Calculated properties

We ran r²SCAN on strontium nitride in R-3, #148 (at 300 K) and found that its median phonon MFP for thermal transport is 27 nm, its median group velocity of heat-carrying phonons is 2.4 km/s and its median phonon scattering time for heat-carrying modes is 11 ps. When LuY7O12 in I212121, #24 is calculated with HSE, the clamped-ion dielectric permittivity ε(∞) is 3.52, the refractive index is 1.88, the birefringence magnitude is 0.001, the sub-gap reflectivity R is 0.093 and the α_e is 32.2 Å³ per formula unit. We ran r²SCAN + spin-orbit coupling on electrons in Ba2HfSnO6 in Fm-3m and found that its maximum power factor per unit relaxation time (PF/τ) at 300 K is 9.2 ×10¹⁰ W/(m K² s), its maximum power factor per unit relaxation time (PF/τ) at 600 K is 28 ×10¹⁰ W/(m K² s) and its maximum power factor per unit relaxation time (PF/τ) at 900 K is 49 ×10¹⁰ W/(m K² s). When MgHgZn2Se4 in I-42m, #121 is calculated with r²SCAN+rVV10 and r²SCAN, the position of the strongest Raman peak is 53 cm-1, the percent of the area under the Raman spectrum due to the strongest band is 56, the Raman scattering efficiency of the most intense mode is 960 ×10⁻⁹ per cm per sr, the total Raman scattering efficiency is 1700 ×10⁻⁹ per cm per sr and the orientationally averaged clamped-ion permittivity is 6.50.